Formula & Symmetry & Functional & Formation enthalpy [eV atom⁻¹] \\
\hline
orthorhombic Rb4K8SbAsBi2 & Imm2 & DFT-PBEsol & -0.34 \\